When the aqueous equilibrium [Cu(C10H12N2O8)]²⁻ + H2O ⇌ [Cu(C10H12N2O8)(OH)]³⁻ + H⁺ (ligand, in any protonation state: ethylenediaminetetraacetate) is calculated with LC-ωPBE-D3(BJ)/SMD//B3LYP-D4 with no outer waters and a literature proton hydration energy (remark: the same calculation in ωB97M-V/SMD missed its lab check; the method's mean absolute error on like measurements is 4.1 log units), the pKa (25 °C) is 20.3.
When the reaction [Sc(C₃H₂O₄)(H₂O)₄]⁺ + H₂O = [Sc(C₃H₂O₄)(OH)(H₂O)₄] + H⁺ in water (ligand, in any protonation state: malonate) is calculated with PBE0-D3(BJ)/SMD//B3LYP-D4 with no outer waters and a literature proton hydration energy (remark: the same calculation in ωB97M-V/SMD missed its lab check; the method's mean absolute error on like measurements is 4.1 log units), the pKa (25 °C) is 7.8.